First-principles data

crystal  symmetry  functional  result
Ba3SrPd2Ag6Ga8  Fmm2  PET-MAD-S 1.6 (machine-learned potential)  shear modulus (Hill average) 20.76 GPa; Young's modulus (Hill average) 55.61 GPa; highest zone-centre vibration of the computed cell 190.8 cm⁻¹; energy of mixing from Ba2PdAg3Ga4 and Sr2PdAg3Ga4 in the P-4m2 structure 0.896 meV/atom; Poisson's ratio (Hill average) 0.339; longitudinal speed of sound in a polycrystal 3.474 km/s
AlAuS2  C2/m  HISS  shear modulus (Hill average) 35.97 GPa; Young's modulus (Hill average) 95.51 GPa; Poisson's ratio (Hill average) 0.327; longitudinal speed of sound in a polycrystal 4.745 km/s; transverse speed of sound in a polycrystal 2.404 km/s; elastic Debye temperature 299.5 K
Cu3Ni2Pt  R-3m  EAM (force field)  shear modulus (Hill average) 62.06 GPa; Young's modulus (Hill average) 166.0 GPa; elastic constant C11 270.4 GPa; elastic constant C12 145.0 GPa; elastic constant C13 101.5 GPa; elastic constant C33 293.1 GPa
Cu2Pd3V  P4/mmm  PET-MAD-S 1.6 (machine-learned potential)  shear modulus (Hill average) 67.83 GPa; Young's modulus (Hill average) 177.3 GPa; elastic constant C11 251.2 GPa; elastic constant C12 76.51 GPa; elastic constant C13 131.1 GPa; elastic constant C33 200.2 GPa
BiIr4As3S4  R3  HSE06  shear modulus (Hill average) 113.4 GPa; Young's modulus (Hill average) 279.8 GPa; energy of mixing from IrBiS and IrAsS in the P213 structure 54.33 meV/atom; Poisson's ratio (Hill average) 0.234; longitudinal speed of sound in a polycrystal 5.484 km/s; transverse speed of sound in a polycrystal 3.231 km/s
TlCs2Sb  P21/m  PBEsol  shear modulus (Hill average) 5.07 GPa; Young's modulus (Hill average) 13.28 GPa; Poisson's ratio (Hill average) 0.310; longitudinal speed of sound in a polycrystal 1.884 km/s; transverse speed of sound in a polycrystal 0.990 km/s
ZnPb3STe3  Amm2  PBEsol  shear modulus (Hill average) 16.85 GPa; Young's modulus (Hill average) 43.74 GPa; Poisson's ratio (Hill average) 0.298; longitudinal speed of sound in a polycrystal 2.815 km/s; transverse speed of sound in a polycrystal 1.509 km/s
Cu3Ag7  P4mm  EAM (force field)  shear modulus (Hill average) 31.76 GPa; Young's modulus (Hill average) 87.03 GPa; elastic constant C11 159.2 GPa; elastic constant C12 74.69 GPa; elastic constant C13 103.2 GPa; elastic constant C33 124.4 GPa
InNb5  P4/mmm  PET-OMAD-S (machine-learned potential)  shear modulus (Hill average) 36.36 GPa; Young's modulus (Hill average) 100.4 GPa; elastic constant C11 186.2 GPa; elastic constant C12 131.3 GPa; elastic constant C13 108.7 GPa; elastic constant C33 191.1 GPa
Pb2Na3Cl8  P-1  PET-MAD-S 1.6 (machine-learned potential)  shear modulus (Hill average) 7.31 GPa; Young's modulus (Hill average) 18.03 GPa; highest zone-centre vibration of the computed cell 214.5 cm⁻¹; Poisson's ratio (Hill average) 0.232; longitudinal speed of sound in a polycrystal 2.484 km/s; transverse speed of sound in a polycrystal 1.467 km/s
In3AuCa3Si2  P-62m  PET-MAD-S 1.6 (machine-learned potential)  shear modulus (Hill average) 38.81 GPa; Young's modulus (Hill average) 94.98 GPa; elastic constant C11 104.7 GPa; elastic constant C12 34.81 GPa; elastic constant C13 31.45 GPa; elastic constant C33 110.7 GPa
Al4Mn8TiTa3  Pm-3m  SevenNet-0 (machine-learned potential)  shear modulus (Hill average) 75.37 GPa; Young's modulus (Hill average) 201.5 GPa; highest zone-centre vibration of the computed cell 350.9 cm⁻¹; energy of mixing from TiMn2Al and TaMn2Al in the Fm-3m structure -14.27 meV/atom; Poisson's ratio (Hill average) 0.337; longitudinal speed of sound in a polycrystal 5.897 km/s
Ru2Co3Ni  P3m1  PET-OMat-S (machine-learned potential)  shear modulus (Hill average) 111.2 GPa; Young's modulus (Hill average) 284.4 GPa; elastic constant C11 382.9 GPa; elastic constant C12 148.9 GPa; elastic constant C13 120.1 GPa; elastic constant C33 387.7 GPa
NiRuSi  Pnma  MACE-MPA-0 (machine-learned potential)  shear modulus (Hill average) 105.0 GPa; Young's modulus (Hill average) 274.4 GPa; Poisson's ratio (Hill average) 0.307; longitudinal speed of sound in a polycrystal 6.578 km/s; transverse speed of sound in a polycrystal 3.470 km/s; elastic Debye temperature 505.6 K
Y2Sc6Sb3As5  Imm2  SevenNet-l3i5 (machine-learned potential)  shear modulus (Hill average) 33.21 GPa; Young's modulus (Hill average) 86.21 GPa; highest zone-centre vibration of the computed cell 254.6 cm⁻¹; energy of mixing from YSc3Sb4 and YSc3As4 in the Cmmm structure 57.19 meV/atom; Poisson's ratio (Hill average) 0.298; longitudinal speed of sound in a polycrystal 4.709 km/s
Pd7Ag2  P-31m  SevenNet-l3i5 (machine-learned potential)  shear modulus (Hill average) 45.59 GPa; Young's modulus (Hill average) 124.2 GPa; elastic constant C11 231.3 GPa; elastic constant C12 120.5 GPa; elastic constant C13 102.9 GPa; elastic constant C33 238.6 GPa
Ni2SrP2  I4/mmm  MACE-MPA-0 (machine-learned potential)  shear modulus (Hill average) 26.82 GPa; Young's modulus (Hill average) 68.80 GPa; elastic constant C11 161.5 GPa; elastic constant C12 24.90 GPa; elastic constant C13 44.93 GPa; elastic constant C33 40.22 GPa
Cd2Mg2KAs3  R-3m  PBEsol  shear modulus (Hill average) 24.37 GPa; Young's modulus (Hill average) 60.22 GPa; elastic constant C11 89.69 GPa; elastic constant C12 33.38 GPa; elastic constant C13 14.81 GPa; elastic constant C33 53.63 GPa
InSeO3F  P-1  SevenNet-l3i5 (machine-learned potential)  shear modulus (Hill average) 19.55 GPa; Young's modulus (Hill average) 49.01 GPa; Poisson's ratio (Hill average) 0.254; longitudinal speed of sound in a polycrystal 3.534 km/s; transverse speed of sound in a polycrystal 2.030 km/s; elastic Debye temperature 270.9 K
Au8Sc5Hf  Cmmm  PET-OMAD-S (machine-learned potential)  shear modulus (Hill average) 46.09 GPa; Young's modulus (Hill average) 120.9 GPa; highest zone-centre vibration of the computed cell 224.3 cm⁻¹; energy of mixing from Sc3Au4 and Hf3Au4 in the I4/mmm structure 17.42 meV/atom; Poisson's ratio (Hill average) 0.312; longitudinal speed of sound in a polycrystal 3.667 km/s
Pd3La3Ge  Imm2  SevenNet-l3i5 (machine-learned potential)  shear modulus (Hill average) 13.77 GPa; Young's modulus (Hill average) 38.61 GPa; Poisson's ratio (Hill average) 0.402; longitudinal speed of sound in a polycrystal 3.322 km/s; transverse speed of sound in a polycrystal 1.343 km/s; elastic Debye temperature 154.6 K
CuAu4  I4/mmm  EAM (force field)  shear modulus (Hill average) 31.96 GPa; Young's modulus (Hill average) 89.69 GPa; Poisson's ratio (Hill average) 0.403; longitudinal speed of sound in a polycrystal 3.333 km/s; transverse speed of sound in a polycrystal 1.343 km/s; elastic Debye temperature 179.9 K
SnZr4C2Se  P-6m2  PET-MAD-S 1.6 (machine-learned potential)  shear modulus (Hill average) 88.56 GPa; Young's modulus (Hill average) 215.4 GPa; elastic constant C11 235.3 GPa; elastic constant C12 60.31 GPa; elastic constant C13 75.11 GPa; elastic constant C33 247.1 GPa
In3CuAg3  P63/mmc  PET-OMAD-S (machine-learned potential)  shear modulus (Hill average) 14.17 GPa; Young's modulus (Hill average) 39.89 GPa; elastic constant C11 79.49 GPa; elastic constant C12 58.27 GPa; elastic constant C13 69.49 GPa; elastic constant C33 117.2 GPa
ordered K2PdTe0.5Se1.5  Cm  PBEsol  shear modulus (Hill average) 9.74 GPa; Young's modulus (Hill average) 26.19 GPa; highest zone-centre vibration of the computed cell 233.7 cm⁻¹; energy of mixing from K2PdSe2 and K2PdTe2 in the Cmc21 structure 8.819 meV/atom; Poisson's ratio (Hill average) 0.344; longitudinal speed of sound in a polycrystal 3.102 km/s
LaYBi  I4/mmm  SevenNet-0 (machine-learned potential)  shear modulus (Hill average) 19.34 GPa; Young's modulus (Hill average) 51.73 GPa; elastic constant C11 67.80 GPa; elastic constant C12 46.28 GPa; elastic constant C13 40.06 GPa; elastic constant C33 91.02 GPa
ordered In0.5Ga0.5As0.25Sb0.75  Amm2  PET-MAD-S 1.6+D3(BJ) (machine-learned potential)  shear modulus (Hill average) 24.96 GPa; Young's modulus (Hill average) 64.08 GPa; Poisson's ratio (Hill average) 0.284; Vickers hardness (empirical estimate) 3.768 GPa
VNb2Ta3As3P3  C2  PBEsol  shear modulus (Hill average) 108.2 GPa; Young's modulus (Hill average) 273.4 GPa; Poisson's ratio (Hill average) 0.263
PbSnBe2Sb4  I-4  PET-OMAD-S (machine-learned potential)  shear modulus (Hill average) 23.56 GPa; Young's modulus (Hill average) 60.86 GPa; highest zone-centre vibration of the computed cell 497.6 cm⁻¹; energy of mixing from BeSnSb2 and BePbSb2 in the I-42d structure 0.667 meV/atom; Poisson's ratio (Hill average) 0.292; longitudinal speed of sound in a polycrystal 3.607 km/s
GaPd3Sr  P4/nmm  MACE-MPA-0 (machine-learned potential)  shear modulus (Hill average) 27.09 GPa; Young's modulus (Hill average) 72.82 GPa; elastic constant C11 93.27 GPa; elastic constant C12 55.29 GPa; elastic constant C13 75.63 GPa; elastic constant C33 133.7 GPa
InCuSrSe3  Cmcm  PET-OMat-S (machine-learned potential)  shear modulus (Hill average) 10.06 GPa; Young's modulus (Hill average) 28.06 GPa; highest zone-centre vibration of the computed cell 175.9 cm⁻¹; Poisson's ratio (Hill average) 0.394; longitudinal speed of sound in a polycrystal 3.155 km/s; transverse speed of sound in a polycrystal 1.320 km/s
ZnBeGe2As4  C2  PET-MAD-S 1.6 (machine-learned potential)  shear modulus (Hill average) 44.57 GPa; Young's modulus (Hill average) 109.6 GPa; highest zone-centre vibration of the computed cell 507.4 cm⁻¹; Poisson's ratio (Hill average) 0.229; longitudinal speed of sound in a polycrystal 5.002 km/s; transverse speed of sound in a polycrystal 2.964 km/s